[rev-vdW-DF2] MnPtSTe in R3m: formation energy = -0.17 eV per atom
[DFT-PBEsol] B2 CdCa: density = 4.721 g/cm³, mean distance to the nearest neighbour = 3.266 Å, lattice constant a = 3.771 Å, mean distance from the Cd site to its 10 nearest neighbours = 3.367 Å [experiment: a = 3.83 Å (bcc)]
[WC] NiPd in R-3m, +2% biaxial strain in the (0001) plane: volume = 13.1 Å³ per atom
[DFT-PBEsol] Mn2LaGe2 in I4/mmm: volume = 17.5 Å³ per atom